Simulation summary

[LAK on r2SCAN geometries] non-crystalline In–Ga–Zn oxide with [In]:[Ga]:[Zn] = 1:4:1, In atom (bonded to 5 O; 3.87 Å from the defect) at interstitial H (charge +1; as a hydroxyl; nearest metals Ga at 2.4 Å, Zn at 2.5 Å, Ga at 3.1 Å, Ga at 3.2 Å and Ga at 3.3 Å) (remark: such values missed their lab check, which had only other elements; a learned potential made the glass; includes a lasting rearrangement of the glass): ¹¹⁵In quadrupolar coupling constant C_Q = 251 MHz
[LAK on r2SCAN geometries] non-crystalline In–Ga–Zn oxide with [In]:[Ga]:[Zn] = 10:1:1, In atom (bonded to 5 O and 1 H; to 6 O without the defect; 2.12 Å from the defect) at an O vacancy with one H 3.1 Å away (charge -1; as H on metal; the missing O was bonded to 4 In; the metals nearest to the vacant site are In at 1.7 Å, In at 1.9 Å, In at 2.2 Å, In at 3.1 Å and In at 3.7 Å) (remark: such values missed their lab check, which had only other elements; a learned potential made the glass; it may ionize in a larger cell; metals trap two of the electrons, and in HSE06 such forms are almost never as stable as charge +1): ¹¹⁵In quadrupolar coupling constant C_Q = -155 MHz
[HSE06 on r2SCAN geometries] non-crystalline In–Ga–Zn oxide with [In]:[Ga]:[Zn] = 2:1:3, In atom (bonded to 6 O; 3.69 Å from the defect) at two interstitial H from a split H2 (charge 0; as one H on metal and a hydroxyl; the metals nearest to either H are Zn at 1.7 Å, Zn at 1.8 Å, Zn at 2.2 Å, In at 2.6 Å and In at 2.8 Å) (remark: such values missed their lab check, which had only other elements; a learned potential made the glass; the sign means little, as η is near 1): ¹¹⁵In quadrupolar coupling constant C_Q = 96 MHz
[HSE06 on r2SCAN geometries] In-Zn-O in the amorphous phase (In:Zn at. ratio 5:1), In atom (bonded to 6 O at 2.15 to 2.39 Å), quenched structure 3, no defects (remark: such values missed their lab check, which had only other elements; a learned potential made the glass): ¹¹⁵In quadrupolar coupling constant C_Q = 151 MHz
[LAK on r2SCAN geometries] In-Zn-O in the amorphous phase (In:Zn at. ratio 1:3), In atom (bonded to 6 O; 3.05 Å from the defect) at interstitial H (charge -1; as a hydroxyl; nearest metals In at 2.4 Å, In at 2.5 Å, Zn at 2.6 Å, Zn at 2.8 Å and In at 3.0 Å) (remark: such values missed their lab check, which had only other elements; a learned potential made the glass; it may ionize in a larger cell; metals trap two of the electrons, and in HSE06 such forms are almost never as stable as charge +1): ¹¹⁵In quadrupolar coupling constant C_Q = 202 MHz
[HSE06 on r2SCAN geometries] In-Zn-O in the amorphous phase (In:Zn at. ratio 1:1), In atom (bonded to 6 O; to 5 O without the defect; 2.89 Å from the defect) at interstitial H (charge +1; as a hydroxyl; nearest metals In at 2.6 Å, In at 2.7 Å, In at 2.7 Å, In at 2.8 Å and In at 2.9 Å) (remark: such values missed their lab check, which had only other elements; a learned potential made the glass; the sign means little, as η is near 1): ¹¹⁵In quadrupolar coupling constant C_Q = -180 MHz
[r2SCAN] non-crystalline In–Ga–Zn oxide with [In]:[Ga]:[Zn] = 4:1:1, In atom (bonded to 6 O; 3.90 Å from the defect) at an O vacancy (charge 0; the missing O was bonded to 2 In and 1 Ga; nearest metals In at 1.3 Å, In at 1.9 Å, Ga at 2.6 Å, Zn at 3.1 Å and In at 3.9 Å) (remark: such values missed their lab check, which had only other elements; a learned potential made the glass): ¹¹⁵In quadrupolar coupling constant C_Q = 200 MHz, asymmetry parameter η of the electric field gradient tensor = 0.38
[r2SCAN] non-crystalline In–Ga–Zn oxide with [In]:[Ga]:[Zn] = 1:1:4, In atom (bonded to 5 O; 2.90 Å from the defect) at interstitial H (charge -1; as H on metal; nearest metals Zn at 1.6 Å, Zn at 1.7 Å, In at 2.9 Å, In at 2.9 Å and Zn at 3.0 Å) (remark: such values missed their lab check, which had only other elements; a learned potential made the glass; usually not the lowest form at this charge): ¹¹⁵In quadrupolar coupling constant C_Q = 200 MHz, asymmetry parameter η of the electric field gradient tensor = 0.55
[HSE06 on r2SCAN geometries] non-crystalline In–Ga–Zn oxide with [In]:[Ga]:[Zn] = 3:1:1, In atom (bonded to 6 O; 3.72 Å from the defect) at an O vacancy holding one H (charge +1; as H on metal; the missing O was bonded to 2 In, 1 Ga and 1 Zn; nearest metals Ga at 1.7 Å, In at 2.2 Å, In at 2.3 Å, Zn at 2.7 Å and Ga at 3.2 Å) (remark: such values missed their lab check, which had only other elements; a learned potential made the glass; includes a lasting rearrangement of the glass): ¹¹⁵In quadrupolar coupling constant C_Q = 255 MHz
[r2SCAN] In-Zn-O in the amorphous phase (In:Zn at. ratio 2:1), In atom (bonded to 4 O; to 5 O without the defect; 2.78 Å from the defect) at an O vacancy (charge +2; the missing O was bonded to 3 In and 1 Zn; nearest metals In at 2.3 Å, Zn at 2.4 Å, In at 2.7 Å, In at 2.8 Å and In at 3.0 Å) (remark: such values missed their lab check, which had only other elements; a learned potential made the glass; includes a lasting rearrangement of the glass): ¹¹⁵In quadrupolar coupling constant C_Q = -264 MHz, asymmetry parameter η of the electric field gradient tensor = 0.50
[LAK on r2SCAN geometries] non-crystalline In–Ga–Zn oxide with [In]:[Ga]:[Zn] = 2:1:2, In atom (bonded to 4 O; 3.57 Å from the defect) at an O vacancy holding one H (charge +1; as H on metal; the missing O was bonded to 1 In, 1 Ga and 1 Zn; nearest metals Ga at 1.9 Å, Zn at 2.2 Å, Zn at 2.7 Å, In at 3.0 Å and Ga at 3.7 Å) (remark: such values missed their lab check, which had only other elements; a learned potential made the glass): ¹¹⁵In quadrupolar coupling constant C_Q = -198 MHz
[r2SCAN] In-Ga-O in the amorphous phase (In:Ga at. ratio 3:1), In atom (bonded to 5 O; to 6 O without the defect; 3.42 Å from the defect) at an O vacancy (charge +2; the missing O was bonded to 2 In and 1 Ga; nearest metals In at 2.3 Å, Ga at 2.3 Å, In at 2.4 Å, Ga at 3.2 Å and In at 3.4 Å) (remark: such values missed their lab check, which had only other elements; a learned potential made the glass; includes a lasting rearrangement of the glass): ¹¹⁵In quadrupolar coupling constant C_Q = -252 MHz, asymmetry parameter η of the electric field gradient tensor = 0.38